Simulation summary

Q: What does DFT-r2SCAN give for SrCa2Mg2Ga2 (R-3m) (remark: metallic, and in good metals electrons carry most of the heat)?
A: The bulk over shear modulus is 1.27, the longitudinal sound speed is 4.60 km/s, the transverse sound speed is 2.86 km/s, the mean sound speed is 3.15 km/s, the Debye temperature is 307 K and the minimum lattice thermal conductivity is 0.62 W/(m K).

Q: What does DFT-r2SCAN give for LaNi2Si (P63/mmc)?
A: The shear modulus is 35.0 GPa, the Young's modulus is 95.0 GPa, the Poisson ratio is 0.36, the density is 6.76 g/cm³, the hydrostatic bulk modulus is 110 GPa and the universal anisotropy index is 2.4.

Q: What does DFT-HSE06 give for orthorhombic Cu3 O5 Sr2 (No. 65)?
A: The calculated least direct gap is 3.11 eV.

Q: What does DFT-r2SCAN give for tetragonal P1 Pd2 Sn1 Sr1 (No. 129)?
A: The field gradient Vzz (P) is 0.23 ×10²¹ V/m² and the field gradient's asymmetry (P) is 0.00.

Task: estimate the DFT-r2SCAN result for orthorhombic As1 Pd3 Sn2 (No. 36).
Answer: states at Fermi level with spin-orbit coupling 0.31 per eV per atom

Q: What does DFT-r2SCAN give for the 121Sb Mössbauer resonance in monoclinic As1 Fe2 Sb3 (No. 6)?
A: The mean isomer shift against InSb is -0.52 mm/s.

Task: estimate the r2SCAN+U result for trigonal Bi2 Fe1 O6 (No. 150).
Answer: mean Bader charge (Bi) 2.44 e, mean Bader charge (Fe) 1.95 e and mean Bader charge (O) -1.14 e

Task: estimate the r2SCAN+rVV10 result for monoclinic Cr1 Sn1 Te3 (No. 11).
Answer: plasma frequency 2.18 eV, rms Fermi velocity 3.86 ×10⁵ m/s, resistivity times mean free path 43.5 ×10⁻¹⁶ Ω m², lowest plasma frequency 1.67 eV, highest plasma frequency 2.46 eV and resistivity times mean free path along best axis 33.5 ×10⁻¹⁶ Ω m²